Calculated properties

CaBeO2 (I-42d) by r²SCAN → E_form -2.91 eV/atom
Tc3Pd4 (P63/m) by r²SCAN → E_form -0.10 eV/atom
Ti2Hg2N (P-3m1) by r²SCAN → E_form -0.90 eV/atom
Pt6ZnAl (P4/mmm) by r²SCAN → E_form -0.54 eV/atom
B2 rubidium hydride by r²SCAN+rVV10 → E_form -0.26 eV/atom [measured: RbH (Fm-3m): formation enthalpy -52.3 kJ/mol (single crystal, 298 K)]
InAl3O6 (R3) by r²SCAN → E_form -2.88 eV/atom
Sc5PdGe2 (Cmcm) by r²SCAN → E_form -0.83 eV/atom
Ni9Zn2Ga7 (P-31m) by r²SCAN → E_form -0.35 eV/atom
Cs2RbLuH6 (Amm2) by r²SCAN → E_form -0.32 eV/atom
Ti2PN (P63/mmc) by r²SCAN → E_form -1.57 eV/atom
K3La2Cd4As3Se4 (P-3m1) by r²SCAN → E_form -1.23 eV/atom
lead tetroxide (Pb3O4) (P21/c) by r²SCAN → E_form -1.12 eV/atom [measured: Pb3O4 (P42/mbc): formation enthalpy -723.9 kJ/mol, or -1.0718 eV/atom (298 K)]
Li9Ta11N16 (R-3m) by r²SCAN → E_form -1.16 eV/atom
BaCa2B12O21 (Pm) by r²SCAN → E_form -2.79 eV/atom
LuBi3O6 (R-3) by HSE06 → E_form -1.69 eV/atom
ScAl2Se4 (R-3m), no spin by r²SCAN+rVV10 → E_form -1.21 eV/atom
Bi8In3RuTa4O27F (P1) by HSE06 → E_form -1.81 eV/atom
Tl4Sn3O12 (P-1) by r²SCAN → E_form -1.25 eV/atom
Au5RuSb5BrF36 (P-1) by r²SCAN+rVV10 → E_form -1.91 eV/atom
NiSbAsO4 (Pmc21) by r²SCAN+U → E_form -1.41 eV/atom
NbCo2 (Fd-3m) by LDA → E_form -0.24 eV/atom [measured: formation enthalpy -13.7 kcal/mol (298 K)]
LiMg4CoF12 (P21/m) by r²SCAN → E_form -3.38 eV/atom
GdAl23TiGe5O48 (P1) by r²SCAN → E_form -3.01 eV/atom
Na2Zn2TeO6 (C2221) by r²SCAN → E_form -1.59 eV/atom
La2MgSiO6 (R-3) by r²SCAN+U → E_form -3.53 eV/atom
Nb2Be17 (P63/mmc) by r²SCAN → E_form -0.21 eV/atom
W4PoTe11O48 (P-1) by r²SCANh → E_form -1.21 eV/atom
Sc11Ni8Bi11 (C2) by r²SCAN+rVV10 → E_form -0.72 eV/atom
RuOsAl2Si (I4mm) by r²SCAN → E_form -0.68 eV/atom
ScThN2 (R-3m) by r²SCAN → E_form -1.80 eV/atom
MgB4 (Pnma) by r²SCAN → E_form -0.17 eV/atom [measured: formation enthalpy -25.1 kcal/mol (298 K, high-temperature equilibrium)]
Ag7Bi8As9 (Pm) by r²SCAN+rVV10 → E_form 0.01 eV/atom